| Crystal | Space group | Case | Functional | Result |
|---|---|---|---|---|
| Al3P2As | P3m1 | under biaxial strain of +0.8% in the (0001) plane | SCAN | average volume per atom 21.5 Å^3/atom |
| MnFe3Ge8 | C222 | - | r2SCAN | DOS near E_F (about ±0.4 eV) 0.386 states/eV per atom; near-E_F spin polarization -17.14 %; maximum local spin moment 1.705 Bohr magnetons |